{"compound": "Be1 Se2 Zn1", "space_group": "#26", "method": "mBEEF", "volume [Å³ per atom]": 19.9}
{"compound": "Cd1 Cu2 Ge1 S2 Se2", "space_group": "#42", "method": "MACE-MPA-0 (machine-learned potential)", "volume [Å³ per atom]": 22.1}
{"compound": "Cu1 Ga1 Pt2", "space_group": "#123", "method": "OFR2", "volume [Å³ per atom]": 13.8}
{"compound": "In1 La2 Li1 Mg3 Pt1", "space_group": "#8", "method": "r2SCAN", "volume [Å³ per atom]": 24.4}